Calculated properties

Formula  Space group  Case  Theory  Remark  Result
CaTlSCl  -  sheet, two layers, parallel, Tl over Ca  LAK  doubtful  E_vac − E_CBM 6.2 eV
Ti2AgAu  Pmm2  1 + 1 superlattice  MS2  doubtful: it includes the strain energy of another functional's geometry  ΔHf -0.2 eV per atom